At the r2SCAN+rVV10 level, atomic Br adsorbed on Ir(111), with a quarter layer of O in fcc hollows (2×2) (0.98 adsorbates per nm²) shows a total Bader charge summed over the adsorbate atoms, net of nuclear charge of -0.27 e, an adsorbate-induced work-function shift, Δφ of 0.20 eV and an adsorbate magnetic moment, Hirshfeld spin analysis, magnitude of 0.00 μB.

At the rev-vdW-DF2 level, SiCl2N(CH3)2 adsorbed at the Si-terminated (011) face of MnP-structured RhSi, with axes b < a < c shows a q_Bader(ads) of -0.09 e, an adsorption-induced work function change at a coverage of one adsorbate per 1.58 nm² of -0.45 eV and a maximum harmonic vibrational wavenumber of the adsorbate of 3029 cm-1.

According to rev-vdW-DF2, the SiClN(CH3)2 adsorbate on (021)-oriented C49 TiSi2 terminated by its Si plane (lattice constants a < c < b) has a q_Bader(ads) of -0.43 e, an adsorption-induced work function change at a coverage of one adsorbate per 1.36 nm² of -0.56 eV and a maximum harmonic vibrational wavenumber of the adsorbate of 3021 cm-1.

According to r2SCAN+rVV10, Ga(NMe2)3 adsorbed on α-cristobalite SiO2(101) with 4.9 single silanols per nm² (coverage 0.61 per nm², intact) (remark: at best metastable, as a reacted form is lower in r2SCAN+rVV10) has a total Bader charge summed over the adsorbate atoms, net of nuclear charge of 0.15 e and a shift in the local vacuum level above the surface upon adsorption of -0.67 eV.

At the rev-vdW-DF2 level, Mo* on Mo(110) in the presence of 8.0 preadsorbed O* per nm² (slab area 1.12 × 10⁻¹⁴ cm² per cell) shows a q_Bader(ads) of 0.50 e, a ΔWF on adsorption of -0.53 eV and a maximum harmonic vibrational wavenumber of the adsorbate of 235 cm-1.

At the r2SCAN+rVV10 level, Mo(NtBu)2(NMe2)2 adsorbed on amorphous Si3N4 with 4.3 NH2 and 4.3 NH per nm² (adsorbed without dissociation, 0.43/nm²) (remark: partly dissociated, with a bond stretched by over 18%; one small patch, and a learned potential made the glass; the surface is metastable, as it has a lower form; a bond of the surface opens) shows a total Bader charge summed over the adsorbate atoms, net of nuclear charge of -0.06 e and a shift in the local vacuum level above the surface upon adsorption of -0.25 eV.

According to rev-vdW-DF2, Ru(dmbd)(CO)3 adsorbed on Ru(0001) precovered with 1.3 dmbd per nm² (1.59 nm² cell, dmbd: 2,3-dimethylbutadiene) (remark: a ligand is bound by another atom than usual) has a q_Bader(ads) of -1.34 e, a ΔWF on adsorption of 0.06 eV and a maximum harmonic vibrational wavenumber of the adsorbate of 3125 cm-1.

According to rev-vdW-DF2, Ni(NO)_ads on nickel (111) (remark: a ligand is bound by another atom than usual) has a q_Bader(ads) of -0.47 e, an adsorption-induced work function change at a coverage of one adsorbate per 0.85 nm² of -0.19 eV and a maximum harmonic vibrational wavenumber of the adsorbate of 1105 cm-1.

At the r2SCAN+rVV10 level, EtCOOH adsorbed on 4H-SiC(0001), with one OH on each top Si atom (coverage 1.02 per nm², intact) (remark: an idealized termination) shows a total Bader charge summed over the adsorbate atoms, net of nuclear charge of -0.01 e and a shift in the local vacuum level above the surface upon adsorption of -0.18 eV.

According to rev-vdW-DF2, SiClF2 adsorbed on CsCl-type RuSi(110) with Ru/Si termination has a q_Bader(ads) of -0.10 e, an adsorption-induced work function change at a coverage of one adsorbate per 0.97 nm² of 0.50 eV and a maximum harmonic vibrational wavenumber of the adsorbate of 861 cm-1.

According to r2SCAN+rVV10, Cu(111) with adsorbed WCl6 and no other surface species or termination layer (adsorbed without dissociation, 1.14/nm²) has a total Bader charge summed over the adsorbate atoms, net of nuclear charge of -0.94 e, an adsorbate-induced work-function shift, Δφ of 0.90 eV and an adsorbate magnetic moment, Hirshfeld spin analysis, magnitude of 1.43 μB.

At the rev-vdW-DF2 level, IrF2 adsorbed at the (011) face of IrSi with Si termination (axis convention b < a < c) (remark: some starts fell apart, so it may be short-lived) shows a q_Bader(ads) of -1.10 e, an adsorption-induced work function change at a coverage of one adsorbate per 1.57 nm² of 0.95 eV and a maximum harmonic vibrational wavenumber of the adsorbate of 571 cm-1.

According to r2SCAN+rVV10, benzene adsorbed on bare NiAl(110) (coverage 1.08 per nm², intact) has a total Bader charge summed over the adsorbate atoms, net of nuclear charge of -0.01 e and an adsorbate-induced work-function shift, Δφ of -0.41 eV.

At the r2SCAN+rVV10 level, C2H4/fluorinated m-HfO2(-111) (18.3 F nm⁻²) (adsorbed without dissociation, 0.76/nm²) (remark: the surface is metastable, as it has a lower form) shows a total Bader charge summed over the adsorbate atoms, net of nuclear charge of 0.07 e and a shift in the local vacuum level above the surface upon adsorption of -0.23 eV.

According to r2SCAN+rVV10, atomic H adsorbed on Si0.5Ge0.5(100), with OH on each dimer's Si and H on its Ge, on alternate sides of the row (coverage 0.82 per nm²) (remark: one random arrangement of the alloy; a bond of the surface opens) has a total Bader charge summed over the adsorbate atoms, net of nuclear charge of -0.69 e, a shift in the local vacuum level above the surface upon adsorption of 0.00 eV and an adsorbate magnetic moment, Hirshfeld spin analysis, magnitude of 0.02 μB.

At the rev-vdW-DF2 level, N2H4 adsorbed on CH2CHCH2-precovered Rh(111) with 2.0 CH2CHCH2 per nm² (slab area 1.01 × 10⁻¹⁴ cm² per cell) shows a q_Bader(ads) of 0.18 e, a ΔWF on adsorption of -0.25 eV and a maximum harmonic vibrational wavenumber of the adsorbate of 3385 cm-1.

At the r2SCAN+rVV10 level, W(110) with adsorbed HfBr4 and no other surface species or termination layer (adsorbed without dissociation, 0.88/nm²) (remark: at best metastable, as a reacted form is lower in r2SCAN+rVV10) shows a total Bader charge summed over the adsorbate atoms, net of nuclear charge of -0.75 e and an adsorbate-induced work-function shift, Δφ of -0.54 eV.

According to r2SCAN+rVV10, atomic F adsorbed on bare TiN(111), ending in Ti (1.08 adsorbates per nm²) (remark: the slab's magnetism is unchecked; the slab's magnetism is probably much exaggerated) has a total Bader charge summed over the adsorbate atoms, net of nuclear charge of -0.83 e, an adsorbate-induced work-function shift, Δφ of -0.06 eV and an adsorbate magnetic moment, Hirshfeld spin analysis, magnitude of 0.05 μB.

At the rev-vdW-DF2 level, adsorbed BC on Al/Rh-terminated RhAl(110) shows a q_Bader(ads) of -1.43 e, an adsorption-induced work function change at a coverage of one adsorbate per 1.01 nm² of 0.14 eV and a maximum harmonic vibrational wavenumber of the adsorbate of 1274 cm-1.

According to r2SCAN+rVV10, ZrCl4 on hydroxylated w-ZnO(0001) with 5.6 bridge-bonded OH per nm² (adsorbed without dissociation, 0.92/nm²) (remark: the slab has an unscreened polarization field; a bond of the surface opens) has a total Bader charge summed over the adsorbate atoms, net of nuclear charge of -0.29 e and a shift in the local vacuum level above the surface upon adsorption of 1.92 eV.

At the rev-vdW-DF2 level, SiC adsorbed on Al/Sc-terminated Al3Sc(111) shows a q_Bader(ads) of -2.23 e, an adsorption-induced work function change at a coverage of one adsorbate per 1.16 nm² of 0.15 eV and a maximum harmonic vibrational wavenumber of the adsorbate of 732 cm-1.

According to r2SCAN+rVV10, SiMe3Cl adsorbed on Si(100)-(2×1), with one Cl on each dimer atom (adsorbed without dissociation, 0.85/nm²) has a total Bader charge summed over the adsorbate atoms, net of nuclear charge of 0.01 e and a shift in the local vacuum level above the surface upon adsorption of -0.08 eV.

According to rev-vdW-DF2, CH3CCHCCH2 on (010)-oriented ScSi with a mixed Sc/Si terminating layer (crystal axes chosen so that c < a < b) has a q_Bader(ads) of -2.93 e, an adsorption-induced work function change at a coverage of one adsorbate per 1.16 nm² of 0.03 eV and a maximum harmonic vibrational wavenumber of the adsorbate of 2945 cm-1.

At the rev-vdW-DF2 level, CH2C(CH2)NH2/β-Mo2N(001) (mixed Mo/N termination) (remark: the program warned about an electronic state) shows a q_Bader(ads) of -0.62 e, an adsorption-induced work function change at a coverage of one adsorbate per 1.08 nm² of -0.64 eV and a maximum harmonic vibrational wavenumber of the adsorbate of 3425 cm-1.